Simulation summary

| compound | method | remark | energy of formation from PH<sub>3</sub>(g) and H<sub>2</sub>(g) [eV] |
|---|---|---|---|
| adsorbed P2 on Ru(10-15) | optB88-vdW//rev-vdW-DF2 | the same calculation in rev-vdW-DF2 missed its lab check; some starts fell apart, so it may be short-lived | -3.92 |